Within rev-vdW-DF2, atomic oxygen adsorbed on rhodium (111) with fluorine preadsorbed at 11.9 atoms/nm² (periodic surface cell of 1.01 square nanometres) is found to have a shortest bond from adsorbate O to surface Rh of 1.95 Å.